Computed values

## Ge2AlSi13 [P1], close pair
DFT-r2SCAN results
net μ_spin per cell: 0.000 Bohr magnetons
max. atomic spin moment ms: 0.000 Bohr magnetons
binding energy Eb of the defect pair (negative for attraction): -0.030 eV

## Heusler GaPd2Li, (1 1 0) facet, thickness t = 10.5 Å
DFT-PBEsol results
surface energy σ: 1.24 J/m^2

## Cs-Ba compound CsBa2 [P63/mmc, No. 194]
DFT (LDA) results
a: 8.304 angstrom
lattice parameter c: 13.56 angstrom
crystal density: 3.344 g/cm^3
nearest-neighbor distance averaged over all atoms: 4.379 angstrom
average nearest-neighbor distance around Ba (CN = 6): 4.154 angstrom

## ordered In0.5Al0.5N [P3m1, No. 156], Cd_Al (site 2 of 2), sublattice concentration 1/8
DFT-PBEsol results
a: 3.348 angstrom
lattice parameter c: 10.88 angstrom
mean dopant-site bond length (CN = 4): 2.211 angstrom
relative variation of the volume per atom: 2.239 %

## tin oxide (SnO2) [I4/m, No. 87], (1 0 0) facet, thickness t = 5.3 Å
DFT-PBEsol results
CBM depth below vacuum: 6.65 eV
experimental value: SnO2 (phase not stated): electron affinity = 4.3 eV (conduction band minimum relative to vacuum)

## ZrHfSe3Te [Pm, No. 6], 2D sheet, 2-layer-thick film
PBE+D3(BJ) results
remark: doubtful
electronic DOS in a window of about ±0.2 eV centered on the Fermi energy: 0.134 states/eV per atom

## W3TiSi2C6 [P31m]
MACE-MPA-0 (machine-learned potential) results
Voigt–Reuss–Hill shear modulus: 35.51 GPa
Hill-averaged Young's modulus: 99.22 GPa
highest phonon frequency at q = 0 for the cell used in the calculation: 545.3 cm-1
isotropic Poisson ratio (VRH): 0.397
isotropic aggregate VP: 4.968 km/s
vt (polycrystal): 2.051 km/s

## ZrGeO4 [I41/a], neutral Zr vacancy, 24-atom cell
DFT-PBE results
calculated HOMO-LUMO gap: 0.000 eV

## purple plague (Al2Au) [Fm-3m, No. 225], V_Au (q = 0), 24-atom cell, Au-rich growth conditions
PET-OMat-S (machine-learned potential) results
ΔEf: 2.71 eV

## SiGeN2O [P21, No. 4]
DFT-PBEsol results
remark: doubtful: it includes the strain energy of another functional's geometry
E_mix (ref. Si2N2O and Ge2N2O, both Cmc21): 3.416 meV per atom

## LaSO [Cmce], (110) surface, 8.1 Å film
SevenNet-0 (machine-learned potential) results
surface energy σ: 0.73 J/m^2

## W3GeSi5 [Fmm2], (100) surface, 4.6 Å film
DFT-PBE results
electronic DOS in a window of about ±0.2 eV centered on the Fermi energy: 0.737 states/eV per atom

## InPN2 [P3m1, No. 156], 2D sheet, 1-layer-thick film
PET-MAD-S 1.6 (machine-learned potential) results
remark: doubtful: it includes the strain energy of another functional's geometry
formation energy from the elements: 0.27 eV/atom

## ZrHfCN [R3m, No. 160], (11-20) facet, thickness t = 8.1 Å
rev-vdW-DF2 results
calculated energy gap: 0.00 eV

## AgAlCl4 [C2/m], sheet, 1 layer
PBE+D3(BJ) results
formation energy from the elements: -1.16 eV/atom

## Pd-Ni-Sn compound PdNiSn2 [Pmn21, No. 31]
DFT-PBE results
electronic DOS in a window of about ±0.2 eV centered on the Fermi energy: 0.264 states/eV per atom